Simulation summary

| compound | symmetry | theory | density of states at the Fermi level [per eV per atom] |
|---|---|---|---|
| MgRuSi | Fmmm, #69 | r2SCAN meta-GGA | 0.089 |
| Ba2Pd6BiP | Pmmn | r2SCAN meta-GGA | 0.45 |